Simulation summary

Task: estimate the DFT (r2SCAN) result for an O atom (neighbours Ga at 1.84 Å (which has 4 O), Ga at 1.89 Å (3 O), Zn at 2.05 Å (4 O); 2.44 Å from the defect) at an O vacancy (charge 0; the missing O was bonded to 2 Ga and 1 Zn; nearest metals Ga at 1.4 Å, Ga at 1.7 Å, Zn at 2.1 Å, Ga at 3.5 Å and Ga at 3.8 Å) in amorphous Ga-Zn-O with Ga:Zn = 2:1 (remark: not checked against measurements; a learned potential made the glass; with the core hole its sign may differ).
Answer: ΔE$_B$(O 1s, initial state) with respect to the pristine-film O average -0.10 eV and initial-state O 1s core-level binding energy shift relative to the same atom in the defect-free structure 0.38 eV